Relaxed structures from a DFT study of SiH4 adsorbed on Ru(10-15) precovered with 2.4 Me-amd per nm²

They can include metastable forms and reference structures, such as a clean host or a free molecule. Learned potentials proposed many of the starting structures, and made any amorphous part.

A slab (C16H40N8Ru100Si), relaxed in rev-vdW-DF2 with the first 50 atoms held:
165
Lattice="14.2115 0 0 -6.4626 11.9131 0 0 0 30" pbc="T T F"
Ru 7.378 0.919 6
Ru 6.086 3.301 6
Ru 4.793 5.684 6
Ru 3.501 8.067 6
Ru 2.208 10.449 6
Ru 0.273 0.148 6.134
Ru -1.02 2.53 6.134
Ru -2.312 4.913 6.134
Ru -3.605 7.296 6.134
Ru -4.897 9.678 6.134
Ru 4.793 1.058 6.803
Ru 3.501 3.441 6.803
Ru 2.208 5.824 6.803
Ru 0.916 8.206 6.803
Ru -0.377 10.589 6.803
Ru 11.899 0.287 6.937
Ru 10.607 2.67 6.937
Ru 9.314 5.053 6.937
Ru 8.022 7.435 6.937
Ru 6.729 9.818 6.937
Ru 2.208 1.198 7.607
Ru 0.916 3.581 7.607
Ru -0.377 5.963 7.607
Ru -1.669 8.346 7.607
Ru -2.962 10.729 7.607
Ru 9.314 0.427 7.741
Ru 8.022 2.81 7.741
Ru 6.729 5.192 7.741
Ru 5.437 7.575 7.741
Ru 4.144 9.957 7.741
Ru -0.377 1.338 8.411
Ru -1.669 3.72 8.411
Ru -2.962 6.103 8.411
Ru -4.254 8.485 8.411
Ru -5.547 10.868 8.411
Ru 6.729 0.567 8.544
Ru 5.437 2.949 8.544
Ru 4.144 5.332 8.544
Ru 2.852 7.714 8.544
Ru 1.559 10.097 8.544
Ru 11.25 1.477 9.214
Ru 9.957 3.86 9.214
Ru 8.665 6.242 9.214
Ru 7.372 8.625 9.214
Ru 6.08 11.008 9.214
Ru 4.144 0.706 9.348
Ru 2.852 3.089 9.348
Ru 1.559 5.471 9.348
Ru 0.267 7.854 9.348
Ru -1.026 10.237 9.348
Ru 8.663 1.619 10.017
Ru 7.373 4.003 10.021
Ru 6.09 6.388 10.026
Ru 4.793 8.77 10.018
Ru 3.504 11.147 10.015
Ru 1.569 0.852 10.123
Ru 0.281 3.23 10.126
Ru -1.014 5.614 10.121
Ru -2.307 7.995 10.122
Ru -3.596 10.379 10.12
Ru 6.073 1.755 10.764
Ru 4.785 4.145 10.78
Ru 3.499 6.528 10.759
Ru 2.202 8.907 10.785
Ru 0.916 11.295 10.766
Ru 10.597 5.74 10.937
Ru 9.296 8.137 10.947
Ru 8.013 10.517 10.939
Ru 13.173 0.997 10.956
Ru 11.883 3.363 10.956
Ru -0.404 9.035 11.646
Ru -1.683 11.425 11.648
Ru 10.579 1.117 11.701
Ru 3.49 1.887 11.651
Ru 9.279 3.495 11.727
Ru 2.194 4.263 11.652
Ru 7.996 5.881 11.734
Ru 0.896 6.648 11.653
Ru 6.701 8.273 11.732
Ru 5.428 10.655 11.722
Ru 0.88 2.027 12.343
Ru -0.413 4.388 12.346
Ru -1.711 6.787 12.345
Ru -2.997 9.166 12.341
Ru -4.273 11.544 12.328
Ru 7.93 1.244 12.475
Ru 6.669 3.598 12.468
Ru 5.38 6.027 12.466
Ru 4.079 8.377 12.477
Ru 2.788 10.771 12.468
Ru 11.342 4.599 13.118
Ru 9.997 6.968 13.084
Ru 8.699 9.375 13.138
Ru 12.521 2.207 13.154
Ru 1.609 8.583 13.212
Ru 7.505 11.746 13.153
Ru 5.449 1.374 13.3
Ru 4.187 3.846 13.291
Ru 2.851 6.172 13.278
Ru 0.307 10.942 13.291
H 5.263 11.737 14.746
N 11.297 1.88 14.811
H 10.004 0.188 14.925
H 3.075 1.618 14.925
N 10.624 4.1 14.949
H 7.754 7.218 14.852
N 7.965 9.286 15.052
C 11.021 0.504 15.234
N 4.969 0.774 15.199
H 6.481 3.495 15.159
N 7.731 11.585 15.203
N 4.588 4.38 15.262
N 2.804 5.861 15.299
H 10.264 6.13 15.31
N 0.232 11.137 15.338
H 0.361 1.717 15.378
C 10.516 2.826 15.356
H 8.793 5.108 15.385
H 1 6.911 15.378
H 1.902 9.901 15.545
C 9.869 5.142 15.632
C 7.651 7.983 15.634
C 3.67 1.183 15.74
C 7.738 10.383 15.791
H 8.763 1.724 15.881
C 5.828 3.956 15.915
C 3.773 5.197 15.945
C -0.741 11.845 15.927
C 0.076 0.878 16.027
H 6.605 7.941 15.992
H 3.114 0.312 16.13
C 1.781 6.565 16.071
C 1.137 10.366 16.187
H 11.114 0.382 16.33
C 9.465 2.427 16.364
H 6.367 4.81 16.364
H 13.324 1.145 16.496
H 3.755 1.946 16.536
H 8.325 7.727 16.473
H 2.19 7.444 16.601
H 5.655 3.195 16.698
H 8.886 3.282 16.723
H 10.001 5.107 16.729
H 0.611 9.564 16.734
H 0.841 0.775 16.817
H 1.292 5.9 16.805
H 1.663 11.004 16.923
H 9.903 1.911 17.233
C 7.455 10.229 17.266
C 3.981 5.417 17.424
H 6.499 9.698 17.406
C -0.995 11.669 17.404
H 4.598 6.319 17.586
H -1.405 10.667 17.612
H 4.765 0.5 17.792
H 8.231 9.626 17.762
H 7.379 11.192 17.775
H 4.492 4.573 17.899
H 3.029 5.579 17.941
H -0.057 11.755 17.97
H 12.273 0.985 19.755
H -6.301 11.886 20.442
Si 13.271 0.886 20.858
H -0.384 2.236 21.147
H 12.612 0.344 22.078
